Q: What does GGA-PBEsol give for the Mg-Pt-Ni-Pd compound MgPt<sub>4</sub>NiPd<sub>3</sub> (space group No. 42)?
A: The density is 15.18 g/cm³, the mean distance to the nearest neighbour is 2.677 Å, the lattice constant a is 3.818 Å, the lattice constant b is 11.54 Å, the lattice constant c is 11.74 Å and the mean distance from Pd to its 12 nearest neighbours is 2.734 Å.